According to r²SCAN+rVV10, a (100) slab of Al1 Bi2 Cs3 in Pbca has a surface formation energy of 0.18 J/m2. At the r²SCAN+rVV10 level, a (110) slab of Bi2Se3 (dibismuth triselenide) in Fddd shows a surface formation energy of 0.34 J/m2.